Simulation summary

compound & symmetry & system & method & remark & result \\
\hline
beta-Ga2O3 & C2/m & As on O's site, on the O site with 4 Ga neighbours at a mean 2.01 Å, net spin 1 μB at charge +4 and 0 μB at charge +3 & DD-r²SCAN & it has rearranged away from the named sites; one charge is never the lowest (negative U); an unsure charge correction; one vibration describes it poorly; the host also self-traps holes; such values missed their lab check & emission FWHM at 0 K for hole capture in charge state +3 0.45 eV \\
dried amorphous SiO2 with 1.4 × 10¹⁴ free OH/cm² and strained, exposed surface Si & - & reaction HfCl4 → HfCl3* + Cl* at a full inhibitor layer of aniline (bound by aniline → C6H6N* + H*; 1.4 per nm²), A = 1.45 nm² per cell & rev-vdW-DF2//r²SCAN+rVV10 & not checked against measurements; one patch of a glass that a learned potential made; the slab has a lower form & reaction energy to the adsorbed products, relative to the separated reactants -0.41 eV \\
monoclinic IGZO & P2/m & native gallium interstitial, ordered-cation model, N↑ − N↓ equivalent to 1 μB at q = +2 and 0 μB at q = +1, q = +1 not in its lowest-energy configuration but a metastable one & HISS & one charge is never the lowest (negative U); the same atoms are lower as another defect; this method missed its lab check & (2+/+) level relative to the valence band maximum 3.37 eV; (2+/+) level's depth below the conduction band minimum 0.68 eV \\
amorphous In-Ga mixed oxide with a molar In-to-Ga ratio of 3:1 & - & O atom (bonded to 3 In and 1 Ga; 2.89 Å from the defect) at an O vacancy holding one H (charge -1; as H on metal; the missing O was bonded to 3 In and 1 Ga; nearest metals In at 2.0 Å, Ga at 2.1 Å, In at 2.5 Å, In at 3.3 Å and In at 3.6 Å) & DFT-r2SCAN & such values missed their lab check; a learned potential made the glass; it may ionize in a larger cell; metals trap two of the electrons, and in HSE06 such forms are almost never as stable as charge +1; includes a lasting rearrangement of the glass; the sign means little, as η is near 1 & ¹⁷O C_Q 2.64 MHz; EFG asymmetry parameter η 0.99 \\
gas-phase reaction Al(N(CH3)2)2(EtCp) → Al(N(CH3)2)(EtCp) + N(CH3)2 & - & - & CCSD(T)//PBE0-D3(BJ) & not checked against measurements & ΔrH(298 K) 359.6 kJ mol⁻¹ \\
tetragonal La2NiGa10 & I4/mmm & at the r2SCAN equilibrium geometry & LAK & - & ⟨vF⟩ 7.18 ×10⁵ m/s \\
transition state of the gas-phase reaction MoOF4 + Si(OH)3(Si(OH)3) → MoO(Si(OH)3)F3 + SiF(OH)3 & - & singlet path; second reactant: a molecular model of an oxygen vacancy, which is an Si-Si bond; surface modeled: silica & ωB97X-V & another of the model's groups binds in the highest saddle, which may lie too low & length of the breaking Mo–F bond 2.34 Å; order of the breaking molybdenum-fluorine bond from Mayer analysis 0.21; r_Si–Si (bond being broken) 2.55 Å; Si-Si Mayer bond order (breaking bond) 0.64; forming Mo–Si bond length 3.03 Å; Mo–Si Mayer bond order (forming bond) 0.27 \\
amorphous indium zinc oxide (In:Zn = 2:1 in atomic ratio) with interstitial oxygen & - & where at net charge 0 the defect is a peroxide dumbbell, its two O ends bound to In at 2.17/2.18 Å and 2.14/2.26 Å respectively & DFT-HSE06 & a learned potential made the glass; not checked against measurements, and a related check on crystals missed; a single hole may be bound too weakly; one site in one model & effective U parameter (correlation energy) -0.78 eV \\
gaseous LaH2(NH2)⁺ & - & doublet, rearranged, cation of: amidodihydridolanthanum & ωB97X-D3(BJ) & - & Hirshfeld partial charge on lanthanum 0.93 e; Hirshfeld spin population on the La atom 0.98 \\
bare W(110) surface & - & tetrakis(dimethylamido)zirconium adsorbed on a full inhibitor layer of (dimethylamino)trimethylsilane (bound by SiMe3(NMe2) → SiC5H14N* + ½ H2; 2.0 per nm²), less one molecule per cell,, 1.48 nm² periodic slab, gas held at 10 Pa & transition-state theory on optB88-vdW//r²SCAN+rVV10 & not checked against measurements; with estimated vibrations & log10 of the equilibrium fractional coverage by the intact molecule at 250 °C, ignoring reactions -1.1 \\
MoO2F2 + H2 → MoH(O)(OH)F2 (addition, gas phase) & - & - & transition-state theory with Eckart tunneling on ωB97M-V//ωB97X-D3(BJ) & not checked against measurements; may be far slower at low pressure & high-pressure-limit log₁₀(reaction efficiency per collision) at 100 °C -24.5; high-pressure-limit log₁₀(reaction efficiency per collision) at 200 °C -20.3; high-pressure-limit log₁₀(reaction efficiency per collision) at 300 °C -17.4; high-pressure-limit log₁₀(reaction efficiency per collision) at 400 °C -15.3 \\
amorphous In-Ga-Zn-O (In:Ga:Zn = 10:1:1) & - & O atom (bonded to 4 In; 2.87 Å from the defect) at interstitial H (charge -1; as H on metal; nearest metals In at 1.8 Å, In at 2.1 Å, In at 2.9 Å, In at 2.9 Å and In at 3.2 Å) & DFT-r2SCAN & such values missed their lab check; a learned potential made the glass; usually not the lowest form at this charge & ¹⁷O C_Q -1.73 MHz; EFG asymmetry parameter η 0.20 \\
cubic platinum & Fm-3m & freestanding 2.94 nm thick membrane with (100) surface orientation, made, thickness 15 ML, temperature 300 K, current direction [001] & r²SCAN on rescaled PBEsol geometries & not checked against measurements & width-normalized ballistic conductance at ΔEF = -0.2 eV 68.4 G₀/nm; width-normalized ballistic conductance at ΔEF = -0.1 eV 67.0 G₀/nm; width-normalized ballistic conductance at ΔEF = +0.1 eV 53.1 G₀/nm; width-normalized ballistic conductance at ΔEF = +0.2 eV 47.2 G₀/nm \\
amorphous In-Ga-Zn-O (In:Ga:Zn = 3:1:2) & - & O atom (bonded to 3 In and 1 Zn; to 2 In and 1 Zn without the defect; 2.89 Å from the defect) at an O vacancy (charge +2; the missing O was bonded to 1 In and 3 Zn; nearest metals Zn at 2.2 Å, In at 2.3 Å, Zn at 2.5 Å, Zn at 2.5 Å and Zn at 3.4 Å) & HSE06 on r²SCAN geometries & such values missed their lab check; a learned potential made the glass & ¹⁷O C_Q 3.88 MHz \\
hexagonal tantalum nitride & P-6m2 & freestanding 0.72 nm thick membrane with (0001) surface orientation, made, 5 atomic layers, Ta-terminated on both sides, ordered N adlayer of 6.7 atoms/nm² on the top surface, T = 300 K, transport along [11-20] & DFT-r2SCAN & not checked against measurements; for the clean film: magnetic here, unlike the bulk, perhaps spuriously; for the clean film: functionals differ widely on its moments; for the clean film: not relaxed again in its lowest spin state; for the clean film: another spin state competes & ballistic conductance relative to the clean film along the same crystal direction 1.14 \\
(001)-oriented ferroelectric BaTiO3 film (P4mm) sandwiched between short-circuited TiC(001) electrodes & - & 16 cation planes thick, ending in TiO2 below and BaO above, rock-salt TiC strained to fit the film, abrupt single-domain model, polarized toward the top interface & r²SCAN+rVV10 & not checked against measurements & average out-of-plane polar displacement of cations relative to anions in the bulk 0.14 Å \\